formula  space group  system  experimental value  theory  remark  result
MgTe  R3m  -  MgTe (phase not stated): band gap = 3.5 eV (approximate)  HSE06+D3  -  calculated band gap 3.53 eV
HfPo2Te3  Cmcm, no. 63  -  -  rev-vdW-DF2  -  volume 34.9 Å³/atom
La2YMg2  R-3m, no. 166  -  -  linear response in PBEsol  -  electron-phonon coupling λ 0.48
CoTe3  Pnnm, no. 58  -  -  r²SCAN+rVV10  -  density 7.62 g/cm³; energy above competing phases 27 meV/atom; cohesive energy 3.24 eV/atom; states at Fermi level 0.18 per eV per atom
CuZn2GaS4  I-42m, no. 121  -  -  HSE  -  calculated band gap 2.62 eV
Hg2PoSe  Cmmm, no. 65  -  -  r²SCAN+rVV10  -  energy of formation -0.07 eV/atom
Mn4CuGa2  I4/mmm, no. 139  (1 0 3) facet  -  r²SCAN  -  surface energy 1.47 J/m2
Na3Li3Lu4O9  P2_1/m, no. 11  -  -  HSE  without LO-TO splitting  top optical phonon 768 cm-1
GaCrVO4Cl  P-1, no. 2  -  -  HSE  without scattering by spins  lattice thermal conductivity along a at 300 K by the Boltzmann equation in HSE06 36.76 W/(m K); lattice thermal conductivity along b at 300 K by the Boltzmann equation in HSE06 11.43 W/(m K); lattice thermal conductivity along c at 300 K by the Boltzmann equation in HSE06 7.79 W/(m K); mean lattice thermal conductivity with one isotope of each element at 300 K by the Boltzmann equation in HSE06 18.59 W/(m K); lattice thermal conductivity in its best direction at 300 K by the Boltzmann equation in HSE06 36.76 W/(m K)
Y2Ta3Ge4  P2_1/c, no. 14  -  -  r²SCAN  -  bulk modulus 145 GPa
NaPdAl4As2  R-3m, no. 166  -  -  r²SCAN  -  net moment 0.00 μB/atom
BeMo2O4  Fd-3m  -  -  r²SCAN+U  -  energy of formation -1.96 eV/atom